{"compound": "Ho2Rh3Ga5", "space_group": "Ibam", "method": "DFT-r2SCAN", "shear modulus [GPa]": 52, "Young's modulus (Y) [GPa]": 138}
{"compound": "ordered PbZr0.2Ti0.8O3", "space_group": "#35", "method": "DFT-r2SCAN", "shear modulus [GPa]": 46, "Young's modulus (Y) [GPa]": 117}